[RPA+ on r2SCAN's orbitals] Si2N2O, interstitial Cl diffusion, orthorhombic, q=+1 (remark: this method missed its lab check): migration barrier along [0 0 1] = 0.85 eV
[r2SCAN with HSE06 band edges] double perovskite TaInBa2O6, vacancy on the Ta sublattice (VTa) (remark: further charges may be stable): (-/4-) CTL above the VBM = 2.09 eV, (-/4-) CTL below the CBM = 3.79 eV, (4-/5-) CTL above the VBM = 2.12 eV, (4-/5-) CTL below the CBM = 3.76 eV